Computed values

Cs2SiICl3 in Pnma
functional: r²SCAN+rVV10
mass per unit volume: 3.35 g/cm^3
energy relative to the most stable decomposition products: 152 meV/atom
cohesion energy: 3.26 eV per atom